Q: What does r²SCAN give for cleavage through a sheet of Ge on Cu sites in the (100) plane of Cu in Fm-3m (3.92 Ge per nm² or 1 per 4 primitive cells of the plane, neutral cell, cut between atomic planes 1.79 Å apart, with Ge on the relaxed surface after cleaving)?
A: The Bader charge of Ge is -0.08 e, the shortest Ge-Cu distance is 2.529 Å and the height of Ge above the outermost host atom is 0.11 Å.

Task: estimate the r²SCAN result for an added Ge atom in titanium carbide in Fm-3m (on a C site, having kicked out the C atom).
Answer: Bader charge of Ge -0.51 e, magnetic moment of Ge 0 μB, relaxation volume 19.6 Å³, shortest Ge-C distance 1.99 Å and shortest Ge-Ti distance 2.35 Å

Q: What does r²SCAN give for migration of the Ge interstitial in tantalum nitride in P-6m2?
A: The Bader charge of Ge (at the transition state) is -0.13 e, the magnetic moment of Ge (at the transition state) is 0 μB, the relaxation volume (at the transition state) is 21.1 Å³, the shortest Ge-N distance (at the transition state) is 1.73 Å and the shortest Ge-Ta distance (at the transition state) is 2.22 Å.

Q: What does r²SCAN on r²SCAN+rVV10 geometries give for a surface Ge atom (bonded to 3 Ge, and to Ta of the adsorbate; 0.2 Å below the adsorbate-free surface's top heavy atom) beside the adsorbed product of the step Ta(NMe2)5 → Ta(NMe2)4* + NMe2* on pristine p(2×2)-reconstructed Ge(100) with buckled dimers (θ = 0.78 nm⁻²) (remark: the product may have lower forms)?
A: The Bader charge of Ge (ground state) is -0.19 e and the Bader charge of Ge (with the core hole, counting its charge) is -0.47 e.